{"formula": "Y2TaRh4Ge3", "sg": "P-4m2", "xc": "r2SCAN meta-GGA", "unscreened Drude plasma energy [eV]": 2.42, "minimum Drude plasma frequency over polarization directions [eV]": 1.39, "lowest plasmon frequency [eV]": 16.67, "fraction of incident sunlight absorbed by an opaque specimen [%]": 48, "luminous transmittance of a 10 nm thick film [%]": 28, "energy width ΔE of the hyperbolic window [eV]": 0.00}
{"formula": "KNO2", "sg": "P21/c", "xc": "r²SCAN+SOC", "magnitude of the valence-band spin splitting [meV]": 0.00, "coefficient α of the SOC-induced valence-band spin splitting [eV Å]": 0.00, "conduction-electron spin splitting [meV]": 0.00, "spin-splitting strength α in the conduction band [eV Å]": 0.00}
{"formula": "monoclinic LiTlOs2O8", "sg": "C2/m", "xc": "r2SCAN meta-GGA", "total magnetic moment per atom [Bohr magnetons per atom]": 0.2}
{"formula": "tetragonal Y2CrAgC", "sg": "P4/mmm", "xc": "r2SCAN meta-GGA", "C 2p electron count per atom (filled states)": 3.4, "barycentre of the filled part of the C 2p band referenced to the Fermi energy [eV]": -2.85}
{"formula": "monoclinic Pd2SbTe2", "sg": "C2/m", "xc": "r2SCAN meta-GGA", "N(EF) including spin-orbit coupling [per eV per atom]": 0.46}
{"formula": "tetragonal NaPu4Cl10", "sg": "I4/m", "xc": "r²SCAN+U", "principal component of the electric field gradient at the sodium site [×10²¹ V/m²]": -0.04}
{"formula": "hexagonal ZrAsH", "sg": "P-6m2", "xc": "r2SCAN meta-GGA", "H 1s electron count per atom (filled states)": 1.1, "barycentre of the filled part of the H 1s band referenced to the Fermi energy [eV]": -5.50}
{"formula": "orthorhombic Ba2AlBi2", "sg": "Ibam", "xc": "r²SCAN+rVV10", "principal component of the electric field gradient at the barium site [×10²¹ V/m²]": -1.89, "η of the EFG at Ba": 0.75, "magnitude of the Ba quadrupole coupling constant [MHz]": 10.8, "highest-frequency Ba NQR line [MHz]": 5.89, "principal component of the electric field gradient at the aluminum site [×10²¹ V/m²]": -0.13, "η of the EFG at Al": 0.76}
{"formula": "orthorhombic Y4Rh3Ga", "sg": "Pmm2", "xc": "r2SCAN meta-GGA", "elastic modulus c11 [GPa]": 99.8, "elastic modulus c12 [GPa]": 77.0, "elastic modulus c13 [GPa]": 69.1, "elastic modulus c22 [GPa]": 116, "elastic modulus c23 [GPa]": 91.2, "elastic modulus c33 [GPa]": 123}
{"formula": "Mg2Pt5ZnSi2", "sg": "P4/mbm", "xc": "r2SCAN meta-GGA", "ρλ along the worst axis [×10⁻¹⁶ Ω m²]": 21.7}
{"formula": "BaCr2Se4", "sg": "Pmmn", "xc": "r²SCAN+rVV10", "volume [Å³/atom]": 26}
{"formula": "tetragonal Pd2Pt", "sg": "I4/mmm", "xc": "r2SCAN meta-GGA", "ε″ (interband, 0.5 eV)": 77, "ε″ (interband, 0.75 eV)": 56, "ε″ (interband, 1 eV)": 45, "ε″ (interband, 1.25 eV)": 37, "ε″ (interband, 1.5 eV)": 31, "ε″ (interband, 2 eV)": 18}